orthorhombic Y3SbO7 (Cmcm, No. 63) | r2SCAN meta-GGA | formation energy: -3.25 eV/atom
LaSnSb2 (P4/nmm) | r2SCAN meta-GGA | formation energy: -0.64 eV/atom
orthorhombic Pt2Te3 (Pmmn, No. 59) | r²SCAN+D4 | formation energy: -0.20 eV/atom
tetragonal KLaSbH (P4/nmm, No. 129) | r²SCAN+rVV10 | formation energy: -0.80 eV/atom
rhombohedral BaOsO5 (R32, No. 155), NM calculation | r²SCAN+rVV10 | formation energy: -1.77 eV/atom
rutile MgF2 (P42/mnm) | r2SCAN meta-GGA | formation energy: -3.83 eV/atom [experiment: formation enthalpy = -3.809 eV/atom (single crystal, 298 K)]
monoclinic Lu2ScO3Cl3 (C2/m, No. 12) | BEEF-vdW | formation energy: -3.09 eV/atom
NaCuO2 (C2/m) | r²SCAN+rVV10 | formation energy: -1.20 eV/atom
Ca2PrMg4Ge4 (Immm) | r2SCAN meta-GGA | formation energy: -0.61 eV/atom
B2 YTl | GGA-PBE | formation energy: -0.38 eV/atom
orthorhombic SrAgSF (Cmme, No. 67) | r2SCAN meta-GGA | formation energy: -2.28 eV/atom
orthorhombic La3Ir2Cu2Zn4 (Immm, No. 71) | r2SCAN meta-GGA | formation energy: -0.46 eV/atom